Calculated properties

With PBE+rVV10L, we obtain for hexagonal close-packed Re a D(E) averaged from about 0.2 eV below to about 0.2 eV above E_F of 0.800 states/eV per atom.
With PBEsol, we obtain for BGaAs2 (P-4m2) an elastic Debye temperature θ_D of 446.0 K.
Calculations on TiTaAl2 (Pmmm, #47) with WC yield a D(E) averaged from about 0.2 eV below to about 0.2 eV above E_F of 0.630 states/eV per atom and an average electron speed at the Fermi level of 4.219 10⁵ m/s.
Calculations on TiAlN2 (P4/nmm, #129) with TPSS yield a theoretical E_gap of 0.00 eV.